formula & space group & theory & remark & highest optical phonon frequency at Γ [cm⁻¹] \\
\hline
Fr1 La1 O2 & P6$_3$/mmc & DFT (r2SCAN) & without LO-TO splitting & 425 \\